SiO2 on Si0.75Ge0.25(110) strained to Si, Si dangling bond (backed by three Si, a centre of the Pb family) near the interface, 0.9 Å into the Si0.75Ge0.25 from interface 1, total charge 0, reaction: Si-H + HF → Si-F + H2
functional: DFT (r2SCAN)
remark: one path at one site in one model; not checked against measurements
energy of the initial state relative to the neutral passivated site alone and HF in the gas: -0.29 eV
energy of the transition state relative to the neutral passivated site alone and HF in the gas: 1.33 eV
energy of the final state relative to the neutral passivated site alone and HF in the gas: -0.83 eV
reaction energy from separated reactants to separated products: -0.97 eV

near-interface Si dangling bond with three O back-bonds at SiO2/Si-strained Si0.5Ge0.5(001), 3.6 Å into the amorphous SiO2 from interface 2, total charge 0, reaction: Si-H + HF → Si-F + H2
functional: DFT (r2SCAN)
remark: one path at one site in one model; the reactants have a lower arrangement; not checked against measurements
energy of the initial state relative to the neutral passivated site alone and HF in the gas: -0.01 eV